amorphous In-Ga mixed oxide with a molar In-to-Ga ratio of 1:2, H atom (neighbours Ga at 1.79 Å (which has 3 O), In at 1.79 Å (5 O); nearest O at 2.50 and 2.50 Å) at an O vacancy holding one H (charge -1; as H on metal; the missing O was bonded to 2 In and 1 Ga; nearest metals Ga at 1.5 Å, In at 2.0 Å, In at 2.4 Å, Ga at 3.0 Å and Ga at 3.4 Å) by HSE06 on r2SCAN geometries (remark: such values missed their lab check, which had only other elements; a learned potential made the glass; metals trap two of the electrons, and in HSE06 such forms are almost never as stable as charge +1) -> ²H quadrupole coupling constant C_Q 0.086 MHz, electric-field-gradient (EFG) asymmetry η 0.03
amorphous In-Ga oxide (In:Ga = 1:1), H atom (neighbours Ga at 1.60 Å (which has 3 O), In at 1.97 Å (5 O); nearest O at 2.50 and 2.60 Å) at an O vacancy holding one H (charge +1; as H on metal; the missing O was bonded to 1 In and 2 Ga; nearest metals Ga at 1.8 Å, In at 2.0 Å, Ga at 2.7 Å, Ga at 3.0 Å and In at 3.2 Å) by LAK on r2SCAN geometries (remark: such values missed their lab check, which had only other elements; a learned potential made the glass) -> ²H quadrupole coupling constant C_Q 0.080 MHz, electric-field-gradient (EFG) asymmetry η 0.27
low-density a-InGaZnO<sub>4</sub> model with ρ = 5.53 g·cm⁻³, H atom (neighbours Ga at 1.65 Å (which has 3 O), In at 2.27 Å (5 O); nearest O at 2.57 and 2.78 Å) at an O vacancy holding one H (charge +1; as H on metal; the missing O was bonded to 2 In, 1 Ga and 1 Zn; nearest metals Ga at 1.8 Å, In at 2.2 Å, In at 2.6 Å, Zn at 3.6 Å and Zn at 3.7 Å) by r²SCAN (remark: such values missed their lab check, which had only other elements; a learned potential made the glass; includes a lasting rearrangement of the glass) -> ²H quadrupole coupling constant C_Q 0.050 MHz, electric-field-gradient (EFG) asymmetry η 0.23
amorphous In-Ga-Zn oxide (In:Ga:Zn = 1:3:2), H atom (neighbours Ga at 1.64 Å (which has 3 O), In at 1.99 Å (3 O); nearest O at 2.66 and 2.72 Å) at an O vacancy holding two H (charge 0; as two H on metals; the missing O was bonded to 2 In, 1 Ga and 1 Zn; nearest metals In at 1.6 Å, Ga at 1.8 Å, Zn at 2.7 Å, In at 3.3 Å and Ga at 3.8 Å) by HSE06 on r2SCAN geometries (remark: such values missed their lab check, which had only other elements; a learned potential made the glass; the structure isn't a minimum in HSE06; includes a lasting rearrangement of the glass) -> ²H quadrupole coupling constant C_Q 0.073 MHz, electric-field-gradient (EFG) asymmetry η 0.18
amorphous mixed oxide of indium, gallium and zinc in the atomic proportions 1:1:2, H atom (neighbours Zn at 1.64 Å (which has 3 O), Zn at 1.85 Å (4 O); nearest O at 2.53 and 2.61 Å) at interstitial H (charge -1; as H on metal; nearest metals Zn at 1.6 Å, Zn at 1.9 Å, Zn at 2.6 Å, Ga at 2.8 Å and Zn at 3.2 Å) by HSE06 on r2SCAN geometries (remark: such values missed their lab check, which had only other elements; a learned potential made the glass; usually not the lowest form at this charge) -> ²H quadrupole coupling constant C_Q 0.045 MHz, electric-field-gradient (EFG) asymmetry η 0.72
amorphous mixed oxide of indium, gallium and zinc in the atomic proportions 2:1:1, H atom (neighbours In at 1.79 Å (which has 4 O), In at 2.02 Å (5 O); nearest O at 2.39 and 2.69 Å) at an O vacancy holding two H (charge 0; as two H on metals; the missing O was bonded to 4 In; nearest metals In at 1.9 Å, In at 2.4 Å, In at 2.6 Å, In at 3.5 Å and In at 3.6 Å) by HSE06 on r2SCAN geometries (remark: such values missed their lab check, which had only other elements; a learned potential made the glass; includes a lasting rearrangement of the glass) -> ²H quadrupole coupling constant C_Q 0.046 MHz, electric-field-gradient (EFG) asymmetry η 0.64
amorphous mixed oxide of indium, gallium and zinc in the atomic proportions 1:2:1, H atom (neighbours Zn at 1.55 Å (which has 4 O), Ga at 2.06 Å (4 O); nearest O at 2.43 and 2.44 Å) at interstitial H (charge -1; as H on metal; nearest metals Zn at 1.5 Å, Ga at 2.1 Å, In at 3.3 Å, Zn at 3.4 Å and Ga at 3.5 Å) by LAK on r2SCAN geometries (remark: such values missed their lab check, which had only other elements; a learned potential made the glass; usually not the lowest form at this charge; includes a lasting rearrangement of the glass) -> ²H quadrupole coupling constant C_Q 0.077 MHz, electric-field-gradient (EFG) asymmetry η 0.23
amorphous mixed oxide of indium, gallium and zinc in the atomic proportions 3:1:2, H atom (neighbours In at 1.94 Å (which has 4 O), In at 2.02 Å (4 O), In at 2.15 Å (5 O); nearest O at 2.46 and 2.76 Å) at an O vacancy holding two H (charge 0; as two H on metals; the missing O was bonded to 4 In; nearest metals In at 1.9 Å, In at 2.2 Å, In at 2.4 Å, In at 2.4 Å and Ga at 3.4 Å) by r²SCAN (remark: such values missed their lab check, which had only other elements; a learned potential made the glass) -> ²H quadrupole coupling constant C_Q 0.041 MHz, electric-field-gradient (EFG) asymmetry η 0.75
amorphous In-Ga-Zn oxide (In:Ga:Zn = 2:1:2), H atom (neighbours Zn at 1.63 Å (which has 3 O), Ga at 1.78 Å (5 O); nearest O at 2.55 and 2.57 Å) at interstitial H (charge -1; as H on metal; nearest metals Zn at 1.6 Å, Ga at 1.8 Å, In at 3.0 Å, Zn at 3.5 Å and In at 3.5 Å) by HSE06 on r2SCAN geometries (remark: such values missed their lab check, which had only other elements; a learned potential made the glass; usually not the lowest form at this charge; includes a lasting rearrangement of the glass) -> ²H quadrupole coupling constant C_Q 0.075 MHz, electric-field-gradient (EFG) asymmetry η 0.22
amorphous mixed oxide of indium, gallium and zinc in the atomic proportions 5:1:3, H atom (of a hydroxyl; nearest O at 0.966 and 2.44 Å; its O has In at 2.19 Å (which has 6 O), In at 2.21 Å (6 O), In at 2.44 Å (6 O)) at interstitial H (charge +1; as a hydroxyl; nearest metals Zn at 2.3 Å, In at 2.6 Å, In at 2.7 Å, In at 2.7 Å and Zn at 3.0 Å) by r²SCAN (remark: such values missed their lab check, which had only other elements; a learned potential made the glass) -> ²H quadrupole coupling constant C_Q 0.301 MHz, electric-field-gradient (EFG) asymmetry η 0.04
amorphous In-Ga-Zn oxide (In:Ga:Zn = 4:2:3), H atom (neighbours Ga at 1.60 Å (which has 3 O), Zn at 2.04 Å (3 O); nearest O at 2.65 and 2.77 Å) at an O vacancy holding one H (charge -1; as H on metal; the missing O was bonded to 1 In, 1 Ga and 2 Zn; nearest metals Ga at 1.7 Å, Zn at 2.1 Å, In at 2.5 Å, Zn at 2.9 Å and Zn at 3.5 Å) by HSE06 on r2SCAN geometries (remark: such values missed their lab check, which had only other elements; a learned potential made the glass; it may ionize in a larger cell; metals trap two of the electrons, and in HSE06 such forms are almost never as stable as charge +1) -> ²H quadrupole coupling constant C_Q 0.067 MHz, electric-field-gradient (EFG) asymmetry η 0.20
amorphous mixed oxide of indium, gallium and zinc in the atomic proportions 1:1:4, H atom (of a hydroxyl; nearest O at 0.974 and 1.87 Å; its O has Zn at 2.01 Å (which has 4 O), In at 2.19 Å (6 O), Zn at 2.28 Å (5 O)) at an O vacancy holding two H (charge +2; as one H on metal and a hydroxyl; the missing O was bonded to 2 Ga and 1 Zn; nearest metals Ga at 1.8 Å, Zn at 1.9 Å, Ga at 2.0 Å, Ga at 3.2 Å and Ga at 3.4 Å) by LAK on r2SCAN geometries (remark: such values missed their lab check, which had only other elements; a learned potential made the glass) -> ²H quadrupole coupling constant C_Q 0.260 MHz, electric-field-gradient (EFG) asymmetry η 0.04
amorphous In-Zn mixed oxide with a molar In-to-Zn ratio of 5:1, H atom (neighbours In at 1.87 Å (which has 4 O), In at 2.02 Å (6 O), In at 2.16 Å (5 O); nearest O at 2.28 and 2.29 Å) at interstitial H (charge -1; as H on metal; nearest metals In at 1.9 Å, In at 2.0 Å, In at 2.2 Å, In at 3.2 Å and Zn at 3.3 Å) by LAK on r2SCAN geometries (remark: such values missed their lab check, which had only other elements; a learned potential made the glass; usually not the lowest form at this charge) -> ²H quadrupole coupling constant C_Q 0.048 MHz, electric-field-gradient (EFG) asymmetry η 0.77